formula, symmetry, case, method, remark, electron affinity χ [eV], measured
GaSe(11-20) surface, P6_3/mmc, 7.7 Å thin film, AM05, -, 4.1, GaSe (phase not stated): electron affinity = 3.35 eV
α-HgI2, P4_2/nmc, "freestanding sheet, 5-layer stack", HSE06@PBE, -, 4.4, -
BAs, P6_3/mmc, "freestanding sheet, 2-layer stack", HSE06, -, 4.7, -
In3P2Sb(100) surface, I-4m2, 6.5 Å thin film, PW91, -, 4.6, -
Zr2SnHfO8, -, freestanding sheet, PBEsol, -, 5.3, -
Ge3N4, -, "(0001)-oriented film, approx. thickness 8 Å, As instead of the outermost N", PBEsol, -, 4.7, -
rocksalt GeTe(100) surface, -, 6.0 Å thin film, PBEsol, "doubtful: the cells may differ in a second way, such as a distortion that only some of them made, so their differences needn't come from the stated change", 3.5, "GeTe (R3m): electron affinity = 4.2 eV (2e+20 carriers per cm³, from Al-Al2O3-GeTe junction, tunnelling)"
PbBr2, P42/mnm, "(100) surface, 17.6 Å film", HSE06@PBE, "doubtful: the step to a band edge, which was taken from another method's bands, may not hold here", 3.7, -
ordered AlSe0.5S0.5, R3m, "freestanding sheet, 1 layer thick", MS2, -, 4.0, -
ordered Hf0.5Ti0.5O2(100) surface, I-4m2, 5.8 Å thin film, PBE, -, 3.9, -
rocksalt PbTe(001) surface, Fm-3m, 19.7 Å thin film, PBE+SOC, -, 4.2, PbTe (Fm-3m): electron affinity = 4.7 eV
ordered In0.5Ga0.5S, P6_3mc, "freestanding sheet, 3-layer stack", HSE06@PBE, doubtful, 4.8, -
ordered Hf0.5Zr0.5O2(010) surface, Pmmn, 7.2 Å thin film, HSE03, -, 2.0, -
LiGe2N3(110) surface, Cmc2_1, 14.3 Å thin film, r²SCAN, -, 2.9, -
Ti3HfN4Cl4, Cmm2, "freestanding sheet, 2-layer stack", PBE+D3(BJ), doubtful, 6.0, -
c-Si(001) surface, -, 13.6 Å thick hydrogen-passivated film, PBEsol, -, 4.0, -
ordered Hg0.5Zn0.5Se(11-20) surface, R3m, 8.3 Å thin film, PBEsol, -, 4.5, -
CuBiSeO(100) surface, P4/nmm, 7.9 Å thin film, r²SCAN, -, 3.7, -
InGaTe2, -, sheet, PBEsol, -, 3.9, -
MgSiSb2(010) surface, Pna2_1, 9.0 Å thin film, HSE06@PBE, -, 3.9, -
CuCaP(11-20) surface, P6_3/mmc, 8.0 Å thin film, r²SCAN, -, 2.7, -
β-Si3N4, P63/m, "(0001) surface, 4.4 Å film", PBE, -, 4.6, Si3N4 (amorphous): electron affinity = 2.1 eV
anatase-type SnO2, I41/amd, "(100) surface, 4.0 Å film", r²SCAN, -, 5.3, SnO2 (P42/mnm): electron affinity = 4.8 eV
fergusonite LaNbO4, C2/c, "(010) surface, 5.7 Å film", PBE, -, 2.4, -